Simulation summary

Au4TiMg(010) (space group Cmmm, No. 65), 17.2 Å thick film | r2SCAN | average nearest-neighbour interatomic distance 2.781 Å | separation of the film's two opposite outermost atomic planes 15.89 Å | closest atom–atom distance 2.759 Å